Calculated properties

- orthorhombic Mg2PdO4 (Cmmm): SevenNet-l3i5 (machine-learned potential) bulk modulus 97 GPa